First-principles data

Si0.5Ge0.5(100)-(2×1), with one H on each dimer atom versus methylated amorphous SiO2 (a model of SiOCH), with 2.8 Si-CH3 and 1.4 OH per nm², initial uptake of bis(ethylcyclopentadienyl)ruthenium with no inhibitor, precursor at 10 Pa | transition-state theory on optB88-vdW//r²SCAN+rVV10 (no better than guessing on published processes) (remark: r2SCAN+rVV10 missed its lab check on sticking probabilities; first steps on ideal surfaces, not a film's selectivity; one patch of a glass that a learned potential made; the slab may have a lower form; this approach missed its lab check on selectivity; uptake on SiOCH may be too high) | log10 of the uptake rate on H-terminated SiGe over that on SiOCH (250 °C): 0.3 | log10 of the uptake rate on H-terminated SiGe over that on SiOCH (350 °C): -0.2